Simulation summary

At the r2SCAN meta-GGA level, a Ge-for-In substitution (Ge_In) (next to 1 As and 3 P) in In2B2AsP3 (space group Pm) (on 1 of 8 sublattice sites) (remark: doubtful: it includes the strain energy of another functional's geometry) shows a substitution energy of 0.08 eV.